{"formula": "ordered Hf0.5Zr0.5O2", "sg": "Cmmm", "xc": "r2SCAN+D3(BJ)-ATM", "S-wave velocity of the polycrystalline material [km/s]": 3.767, "Debye temperature ΘD from the average sound velocity [K]": 537.5}
{"formula": "4H-SiC", "xc": "SevenNet-0 (machine-learned potential)", "S-wave velocity of the polycrystalline material [km/s]": 6.214, "Debye temperature ΘD from the average sound velocity [K]": 938.4, "observed": "Debye temperature 1300 K (4H, 300 K); SiC (phase not stated): transverse speed of sound 7.54 km/s (ceramic, armour-grade tile, density 3.152 g/cm3, ultrasonic)"}